First-principles data

c-elemental silicon, Pt–Ga defect pair (Pt_Si–Ga_Si), charge +1, atom: Si with 1 Pt at 2.35 Å and 3 Si at 2.37 to 2.38 Å, 2.3 Å from the defect; r2SCAN ΔSCF (remark: such values missed their lab check; one k-point can split like atoms by about 0.3 eV; the frozen core may make Si's shifts 10 to 20% too large; less sure, as charge may have moved towards the hole); core-level Si 2p binding-energy shift (relative to the perfect crystal) 0.56 eV; final-state (screening) part of the Si 2p shift (relative to the perfect crystal) -0.14 eV
self-trapped holes (a peroxide at charge +2) in amorphous In-Ga-Zn oxide (In:Ga:Zn = 3:1:2), on atoms within a few Å of an O site at the top of the valence band, originally bonded to Ga at 1.97 Å, Zn at 1.97 Å, Zn at 2.01 Å, Zn at 2.03 Å, Fermi level at the conduction band minimum, against the perfect film; DFT (r2SCAN) (remark: a learned potential made the glass; not checked against measurements, and a related check on crystals missed; one site in one model; the holes would rather be in the valence band); formation energy (charge +2) 2.50 eV
bare TiN(100) surface, reaction Ru(dmbd)(CO)3 → Ru(dmbd)(CO)2* + CO* (Ru(dmbd)(CO)3 = tricarbonyl(2,3-dimethylbutadiene)ruthenium) at a full inhibitor layer of acetylacetone (enol) (bound by Hacac → C5H7O2* + ½ H2; 3.4 per nm²), lateral cell area 1.78 nm², under 10 Pa of gas; transition-state theory on rev-vdW-DF2//r2SCAN+rVV10 (remark: not checked against measurements; from a constrained structure, not a true saddle; its electronic state is in doubt; with estimated vibrations); Arrhenius activation energy of the reaction from the adsorbed state (250 °C) 3.98 eV; log10 of the rate constant of the reaction from the adsorbed state in s⁻¹ (250 °C) -26.6
bare Rh(111), C atom (in CH3; bonded to 3 H, and to 2 Rh of the surface; one of 2 alike) of reacted SiMe3(NHSiMe3) (split into C4H13NSi2 (on Rh) and 2 × CH3 (on Rh)), coverage 1.01 per nm²; PBEsol ΔSCF on r2SCAN+rVV10 geometries (remark: not checked against measurements; other products may be lower); core-level C 1s binding-energy shift (relative to C bonded to 3 H and Si in gaseous SiMe3(NHSiMe3), after adding the adsorbate-free surface's work function) -0.20 eV
O_i in low-density a-InGaZnO₄ (ρ = 5.24 g/cm³), site geometry at q = 0: peroxide, O(1)–In 2.15, 2.43 Å, O(2)–In 2.15, 2.23 Å, E_F = E_C, ½O₂ reference; DFT (r2SCAN) (remark: a learned potential made the glass; not checked against measurements, and a related check on crystals missed; one site in one model); formation energy (charge 0) 0.68 eV
glassy SrTiO₃, reaction Ti-O + H2O → Ti-OH + H-O of one molecule with one Ti-O bond, at one 1.83 Å bond picked as typical, with the attacked Ti bonded to 5 O, and the leaving O to 2 Ti and 2 Sr at angles of 90°, 94° and 129° to the bond, with the molecule beside it, before it reacts; r2SCAN+rVV10 (remark: a learned potential made the glass; other bonds change too); distance from the attacked Ti to the leaving O 1.88 Å; distance from the attacked Ti to the molecule's O 3.24 Å; distance from the molecule's O to the transferred H 0.99 Å; distance from the leaving O to the transferred H 3.36 Å
*CH₂CHCHCH₂O → *CH₂CHCHCH₂ + *O over Ir(211); RPBE//rev-vdW-DF2; activation barrier from the adsorbed reactant 1.10 eV
Zn + Ru system (two neutral atoms in free space), lowest potential curve found, separated-atom asymptote set to zero; scalar-relativistic LDA (remark: not checked against measurements); interaction energy (2.2 Å apart) -1.184 eV; interaction energy (2.4 Å apart) -1.166 eV
(CH₃)₃CN overlayer on Mo(111), surface cell area 1.2 nm²; optB88-vdW//rev-vdW-DF2 (remark: not checked against measurements; a forced packing, past saturation); mean formation energy per adsorbate (5.0 per nm², against CH4(g), NH3(g) and H2(g)) 2.66 eV
low-cristobalite SiO₂(101) with 4.9 single silanol groups per square nanometre, reaction O-SiMe3* + SiH(NMe2)3 → O-SiH(NMe2)2* + SiMe3(NMe2) (inhibitor's displacement; following O-H* + SiMe3(NMe2) → O-SiMe3* + HNMe2; the grafted Si is bonded to one O of the surface), 1.63 nm² surface cell; r2SCAN+rVV10 (remark: not checked against measurements); adsorption energy before reaction (negative if bound) -1.04 eV; reaction energy (from the separated reactants to the separated products) -0.01 eV; reaction energy (from the separated reactants to the separated products, at the best site found) -0.19 eV; reaction energy (from the separated reactants to the adsorbed products, before desorption) -0.53 eV; desorption energy of the gaseous product 0.52 eV
the reaction CH3Cl* → CH3* + Cl* on Si-terminated IrSi(011) (axes b < a < c); optB88-vdW//rev-vdW-DF2 (remark: the same calculation in rev-vdW-DF2 missed its lab check); activation barrier from the adsorbed reactant 0.67 eV; energy of the transition state relative to the gas-phase reactant 0.18 eV
wurtzite Al0.75Sc0.25N with La on 16.7% of the cation sites, (0001) film at +2% biaxial strain, one quasi-random Al28Sc12La8N48 cell; r2SCAN+rVV10; mean Born effective charge of Al (perpendicular to c) 2.67 e; mean Born effective charge of Al (along c) 2.76 e; mean Born effective charge of La (perpendicular to c) 3.86 e; mean Born effective charge of La (along c) 3.86 e; mean Born effective charge of Sc (perpendicular to c) 3.06 e; mean Born effective charge of Sc (along c) 3.39 e